Computed values

TaBr<sub>4</sub> surface species on an Al<sub>3</sub>Ta(110) slab with aluminum termination
functional: r2SCAN+rVV10//rev-vdW-DF2
remark: the same calculation in rev-vdW-DF2 missed its lab check on binding energies
harmonic Gibbs free energy of adsorption at 10 Pa and 200 °C: -1.90 eV
harmonic Gibbs free energy of adsorption at 10 Pa and 300 °C: -1.61 eV
harmonic Gibbs free energy of adsorption at 10 Pa and 400 °C: -1.32 eV

CF<sub>2</sub>CO adsorbed on the Ir (211) facet
functional: optB88-vdW//rev-vdW-DF2
remark: the same calculation in rev-vdW-DF2 missed its lab check on binding energies
harmonic Gibbs free energy of adsorption at 10 Pa and 200 °C: -1.81 eV
harmonic Gibbs free energy of adsorption at 10 Pa and 300 °C: -1.50 eV
harmonic Gibbs free energy of adsorption at 10 Pa and 400 °C: -1.20 eV

CH<sub>3</sub>C(CH<sub>2</sub>)OH on Ru/Si-terminated RuSi(110) (CsCl prototype)
functional: optB88-vdW//rev-vdW-DF2
remark: the same calculation in rev-vdW-DF2 missed its lab check on binding energies
harmonic Gibbs free energy of adsorption at 10 Pa and 200 °C: 0.35 eV
harmonic Gibbs free energy of adsorption at 10 Pa and 300 °C: 0.61 eV
harmonic Gibbs free energy of adsorption at 10 Pa and 400 °C: 0.86 eV

MoOCl3 adsorbed on Mo(321)
functional: RPBE//rev-vdW-DF2
remark: the same calculation in rev-vdW-DF2 missed its lab check on binding energies; some starts fell apart, so it may be short-lived
harmonic Gibbs free energy of adsorption at 10 Pa and 200 °C: -2.83 eV
harmonic Gibbs free energy of adsorption at 10 Pa and 300 °C: -2.52 eV
harmonic Gibbs free energy of adsorption at 10 Pa and 400 °C: -2.22 eV

Al(CH<sub>3</sub>)<sub>3</sub> adsorbed on the Rh (111) facet
functional: r2SCAN+rVV10//rev-vdW-DF2
remark: the same calculation in rev-vdW-DF2 missed its lab check on binding energies; the slab's lower magnetic state isn't used
harmonic Gibbs free energy of adsorption at 10 Pa and 200 °C: -1.28 eV
harmonic Gibbs free energy of adsorption at 10 Pa and 300 °C: -1.01 eV
harmonic Gibbs free energy of adsorption at 10 Pa and 400 °C: -0.73 eV

CHCOH adsorbed on the Ni (111) facet
functional: r2SCAN+rVV10//rev-vdW-DF2
remark: the same calculation in rev-vdW-DF2 missed its lab check on binding energies
harmonic Gibbs free energy of adsorption at 10 Pa and 200 °C: -2.09 eV
harmonic Gibbs free energy of adsorption at 10 Pa and 300 °C: -1.82 eV
harmonic Gibbs free energy of adsorption at 10 Pa and 400 °C: -1.54 eV

SiCl<sub>4</sub> on Si-terminated TiSi(210) (b < c < a setting)
functional: optB88-vdW//rev-vdW-DF2
remark: the same calculation in rev-vdW-DF2 missed its lab check on binding energies
harmonic Gibbs free energy of adsorption at 10 Pa and 200 °C: 0.52 eV
harmonic Gibbs free energy of adsorption at 10 Pa and 300 °C: 0.76 eV
harmonic Gibbs free energy of adsorption at 10 Pa and 400 °C: 0.99 eV

CO<sub>2</sub> on N/Ti-terminated TiN(100)
functional: rev-vdW-DF2
remark: this method missed its lab check on binding energies
harmonic Gibbs free energy of adsorption at 10 Pa and 200 °C: 0.35 eV
harmonic Gibbs free energy of adsorption at 10 Pa and 300 °C: 0.61 eV
harmonic Gibbs free energy of adsorption at 10 Pa and 400 °C: 0.86 eV